Compound  Symmetry  System  Theory  Remark  Initial-state O 1s binding-energy shift from the perfect crystal (one atom 1.3 Å from the defect's centre) [eV]  Initial-state O 1s binding-energy shift from the perfect crystal (one atom 1.6 Å from the defect's centre) [eV]  Initial-state O 1s binding-energy shift from the perfect crystal (one atom 2.6 Å from the defect's centre) [eV]  Initial-state O 1s binding-energy shift from the perfect crystal (one atom 2.8 Å from the defect's centre) [eV]  Initial-state O 1s binding-energy shift from the perfect crystal (one atom 2.9 Å from the defect's centre) [eV]  Initial-state O 1s binding-energy shift from the perfect crystal (one atom 3.0 Å from the defect's centre) [eV]
ordered Hf₀.₅Zr₀.₅O₂  Pc, #7  Y_Hf–La_Zr, polar orthorhombic phase, Hf and Zr in alternate (001) planes, charge 0  DFT-r2SCAN  such values missed their lab check  -0.43  0.14  -0.35  -0.24  -0.19  -0.20